DFT results

- reaction Rh(C2H4)2(acac)* → Rh(CH3C(O)CHC(CH2)O)(C2H4)2* + H* on Rh(111) precovered with 10.2 O per nm², 1.57 nm² cell, acac: acetylacetonate: RPBE//rev-vdW-DF2 (remark: includes a transfer of charge that depends on the cell, and is probably overstated; the reactant is unbound in this method, so this means little) activation energy (Ea) relative to the adsorbed reactant state 1.60 eV
- the reaction Mo(CH2CHCHCH2)2* → Mo(CH2CHCHCH2)* + CH2CHCHCH2* on Mo(110): rev-vdW-DF2 (remark: this method missed its lab check; the barrier may be too low, as DFT didn't follow the whole path; the barrier may be far too high, as the path may not begin at the reactant's lowest pose) activation energy (Ea) relative to the adsorbed reactant state 0.76 eV
- decomposition of surface-bound CH₂C(O)O to surface-bound CHC(O)O and hydrogen adatom on Ir(100): optB88-vdW//rev-vdW-DF2 (remark: the same calculation in rev-vdW-DF2 missed its lab check) activation energy (Ea) relative to the adsorbed reactant state 0.58 eV
- the reaction Ru(CH2CHCHCH2)(CO)3* → Ru(CO)3* + CH2CHCHCH2* on Ru(0001) precovered with 10.1 O per nm², 1.59 nm² cell: RPBE//rev-vdW-DF2 (remark: a ligand is bound by another atom than usual; the barrier may be too high, as the path starts above the reactants' lowest state; only an estimate, as no saddle converged; the reactant is unbound in this method, so this means little; the top lies below the separated reactants or products) activation energy (Ea) relative to the adsorbed reactant state -0.44 eV
- MoO(OH)Cl₂* → MoOCl₂* + OH* on the Mo/Si-terminated tetragonal MoSi₂(110) surface: optB88-vdW//rev-vdW-DF2 (remark: the same calculation in rev-vdW-DF2 missed its lab check) activation energy (Ea) relative to the adsorbed reactant state 0.69 eV
- cleavage of hydrogen from surface-bound CHNH₂, with CHNH and H both staying adsorbed, on NiAl(100) terminated by aluminum: RPBE//rev-vdW-DF2 activation energy (Ea) relative to the adsorbed reactant state 0.93 eV
- CCCC(CF₂)O* → CCCC(CF)O* + F*, Al/Cu-terminated η2-CuAl(001), axes b < c < a: RPBE//rev-vdW-DF2 (remark: the saddle has no imaginary mode on a rigid slab; the saddle is mainly another motion than the bond's breaking) activation energy (Ea) relative to the adsorbed reactant state 0.31 eV
- reaction Co(CH₃N(CH₃)CH₂CHN(CH₃)CH₃)* → Co* + CH₃N(CH₃)CH₂CHN(CH₃)CH₃* on Co/Si-terminated CoSi₂(110): rev-vdW-DF2 (remark: this method missed its lab check) activation energy (Ea) relative to the adsorbed reactant state 0.26 eV